Simulation summary

## gaseous TiCl3I, name: trichloroiodotitanium
ωB97M-V//ωB97X-D3(BJ) results
energy of the relaxed cation relative to the cation at the neutral geometry: -0.38 eV
change in anion energy upon geometry optimization from the neutral structure: -0.54 eV

## gaseous GeCl2(OH2), name: aquadichlorogermanium
ωB97M-V//ωB97X-D3(BJ) results
energy of the relaxed cation relative to the cation at the neutral geometry: -0.76 eV

## gaseous Hf(OiPr)2, name: diisopropoxohafnium
ωB97M-V//ωB97X-D3(BJ) results
energy of the relaxed cation relative to the cation at the neutral geometry: -0.42 eV

## gaseous GaCl(OMe), name: chloro(methoxo)gallium
ωB97M-V//ωB97X-D3(BJ) results
energy of the relaxed cation relative to the cation at the neutral geometry: -1.12 eV
change in anion energy upon geometry optimization from the neutral structure: -0.68 eV

## gaseous RuCl3(OH), name: trichloro(hydroxo)ruthenium
ωB97M-V//ωB97X-D3(BJ) results
energy of the relaxed cation relative to the cation at the neutral geometry: -0.13 eV
change in anion energy upon geometry optimization from the neutral structure: -1.21 eV

## gaseous SnCl2(NEt2), name: dichloro(diethylamido)tin
ωB97M-V//ωB97X-D3(BJ) results
energy of the optimised cation (weakly bound fragments) relative to the cation at the neutral geometry: -2.78 eV
change in anion energy upon geometry optimization from the neutral structure: -0.57 eV

## gaseous HfCl(NH3), name: amminechlorohafnium
ωB97M-V//ωB97X-D3(BJ) results
remark: spin-contaminated
energy of the relaxed cation relative to the cation at the neutral geometry: -0.10 eV

## gaseous InMe(acac), name: (acetylacetonato)(methyl)indium
ωB97M-V//ωB97X-D3(BJ) results
energy of the relaxed cation relative to the cation at the neutral geometry: -1.22 eV
change in anion energy upon geometry optimization from the neutral structure: -0.57 eV

## gaseous ZrCl3(dmp), name: trichloro(3-dimethylaminopropyl)zirconium
ωB97M-V//ωB97X-D3(BJ) results
energy of the relaxed cation relative to the cation at the neutral geometry: -1.16 eV
change in anion energy upon geometry optimization from the neutral structure: -0.44 eV

## gaseous NFBr2, name: dibromofluoroamine
ωB97M-V//ωB97X-D3(BJ) results
energy of the relaxed cation relative to the cation at the neutral geometry: -0.76 eV
change in the anion's energy on relaxing from the neutral's geometry (the anion is much stretched): -1.28 eV

## gaseous TaF5(PMe3), name: pentafluoro(trimethylphosphine)tantalum
ωB97M-V//ωB97X-D3(BJ) results
energy of the optimised cation (weakly bound fragments) relative to the cation at the neutral geometry: -1.52 eV

## gaseous B(OiPr), name: isopropoxoboron
ωB97M-V//ωB97X-D3(BJ) results
energy of the relaxed cation relative to the cation at the neutral geometry: -0.38 eV

## gaseous Hf(NMe2)3(OiPr), name: tris(dimethylamido)(isopropoxo)hafnium
ωB97M-V//ωB97X-D3(BJ) results
energy of the relaxed cation relative to the cation at the neutral geometry: -0.74 eV

## gaseous WSCl4, name: tetrachlorosulfidotungsten
ωB97M-V//ωB97X-D3(BJ) results
energy of the relaxed cation relative to the cation at the neutral geometry: -0.84 eV
change in anion energy upon geometry optimization from the neutral structure: -0.21 eV

## gaseous Mo(NtBu)2Cl, name: bis(tert-butylimido)chloromolybdenum
ωB97M-V//ωB97X-D3(BJ) results
energy of the relaxed cation relative to the cation at the neutral geometry: -0.47 eV
change in anion energy upon geometry optimization from the neutral structure: -0.14 eV

## gaseous Si(NHMe), name: (methylamido)silicon
ωB97M-V//ωB97X-D3(BJ) results
energy of the relaxed cation relative to the cation at the neutral geometry: -0.07 eV

## gaseous RhHF2, name: difluorohydridorhodium
ωB97M-V//ωB97X-D3(BJ) results
energy of the relaxed cation relative to the cation at the neutral geometry: -0.18 eV
change in anion energy upon geometry optimization from the neutral structure: -0.27 eV